Simulation summary

Q: What does r2SCAN, of the electrons alone, at long wavelengths give for C2O7Ti2 (space group P-1, No. 2)?
A: The n_max − n_min is 0.380 and the refr. index is 2.147.

Q: What does r2SCAN+rVV10 with independent particles and G0W0's gap, where absorption reaches 1 per μm give for Mg3SnI6Cl2 (space group P-3m1) (remark: by direct transitions alone, 0.23 eV above the indirect gap)?
A: The E(α = 1 μm⁻¹) is 4.07 eV.

Task: estimate the GGA-PBEsol result for LaPt2Si2Th (space group P-6m2, No. 187).
Answer: ρ_calc 10.63 g cm⁻³ and density of states at the Fermi level 0.84 per eV per atom

Task: estimate the GGA-PBE result for BiTeY (space group P4/nmm, No. 129).
Answer: atomic volume 30.2 A^3/atom

Q: What does r²SCAN give for GaAsO4 (gallium arsenate) (space group I-4, No. 82)?
A: The ρ_calc is 3.57 g cm⁻³, the energy above the convex hull of competing phases is 15 meV atom⁻¹ and the E_coh per atom is 4.48 eV per atom.
In experiments on GaAsO4 (hexagonal, P3121), the density is 4.2 g/cm³.

Q: What does r²SCAN give for Y2MgAgPb2 (space group Immm) (no spin)?
A: The ρ_calc is 7.81 g cm⁻³ and the density of states at the Fermi level is 0.456 per eV per atom.

Q: What does r2SCAN+rVV10 give for ordered Cs0.4Li0.6Br (space group C2/m, No. 12)?
A: The potential well depth ΔE of the polar state is 0.0 meV atom⁻¹ and the polarisation reversal barrier is 0.0 meV atom⁻¹.

Task: estimate the r²SCAN result for LiNbSi2O7·3H2O (space group P1, No. 1).
Answer: atomic volume 9.7 A^3/atom

Task: estimate the HSE result for Sn3SiO8 (space group Cmmm).
Answer: calculated direct gap E_g^dir 3.32 eV, ρ_calc 6.54 g cm⁻³ and energy above the convex hull of competing phases 124 meV atom⁻¹

Task: estimate the DD-RSH-CAM with spin-orbit coupling result for LiSbTe2 (space group R-3m, No. 166).
Answer: calculated minimum direct energy gap less the fundamental gap with the dielectric-dependent range-separated hybrid DD-RSH-CAM 0.01 eV

Task: estimate the r²SCAN result for Au2O (space group Pn-3m).
Answer: ρ_calc 12.88 g cm⁻³ and E_coh per atom 3.17 eV per atom

Q: What does r²SCAN give for GeNaS4Sm (space group P21, No. 4)?
A: The ρ_calc is 3.56 g cm⁻³ and the energy above the convex hull of competing phases is 3 meV atom⁻¹.

Q: What does r²SCAN give for Er4Hf3O12 (space group P-1)?
A: The ion-clamped dielectric constant is 4.08, the lowest zone-centre optical mode frequency is 95 1/cm, the highest phonon frequency at Γ with the non-analytical term correction is 742 1/cm and the average frequency of the IR-active modes is 224 1/cm.

Task: estimate the GGA-PBEsol result for LaNi2Sb2 (space group P4/nmm).
Answer: formation energy per atom -0.73 eV per atom

Task: estimate the r²SCAN result for beta-gadolinium dihydride.
Answer: ρ_calc 7.16 g cm⁻³, energy above the convex hull of competing phases -22 meV atom⁻¹, E_coh per atom 3.64 eV per atom and density of states at the Fermi level 0.23 per eV per atom
In the lab, it shows a density of 7.08 g/cm³.

Task: estimate the r²SCAN result for Cd2MgY (space group Fm-3m, No. 225).
Answer: phonon-limited resistivity at 300 K along the most conductive direction (r2SCAN) 11.03 μΩ-cm, resistivity anisotropy ρ_max/ρ_min (r2SCAN) 1, r2SCAN electron-phonon resistivity at 77 K in the Ziman approximation 2.16 μΩ-cm, temperature coefficient of resistivity (TCR) due to electron-phonon scattering at 300 K, calculated with r2SCAN 0.349 % per K, electron transport lifetime τ_tr at 300 K (Drude model, r2SCAN) 15.3 fs and unscreened plasma frequency ω_p from the r²SCAN functional 5.38 eV

Task: estimate the r2SCAN+rVV10 result for CaIn7N2 (space group P-3m1, No. 164).
Answer: largest plasma energy ħω_p along any direction 5.33 eV and plasma frequency anisotropy (ω_p,max − ω_p,min) 3.88 eV

Q: What does r²SCAN give for MgPdAg (space group P4mm)?
A: The atomic volume is 16.4 A^3/atom.

Q: What does DD-r2SCANH with spin-orbit coupling give for As2MoTe2 (space group P3m1, No. 156)?
A: The calculated bandgap energy is 1.23 eV.

Task: estimate the r2SCAN+rVV10 result for NbO4Sr2 (space group I4/mmm, No. 139).
Answer: energy above the convex hull of competing phases 22 meV atom⁻¹ and density of states at the Fermi level 0.23 per eV per atom

Task: estimate the r²SCAN result for LiGaS2 (space group I-42d).
Answer: ρ_calc 2.93 g cm⁻³, energy above the convex hull of competing phases -103 meV atom⁻¹ and E_coh per atom 3.77 eV per atom
As measured, LiGaS2 (Pna21) has a density of 2.94 g/cm³ (calculated X-ray density).

Task: estimate the r2SCAN+rVV10 result for InMo2O8Tl3 (space group P1, No. 1).
Answer: formation energy per atom -1.66 eV per atom

Task: estimate the r²SCAN result for RbAlF4 (rubidium tetrafluoroaluminate) (space group P4/mmm, No. 123).
Answer: net spin moment 0.00 μB per atom

Task: estimate the r2SCAN+rVV10 result for PtSnSr (space group Pnma, No. 62).
Answer: maximum Drude plasma frequency 3.90 eV and maximum-to-median ratio of the three principal plasma frequencies 1.1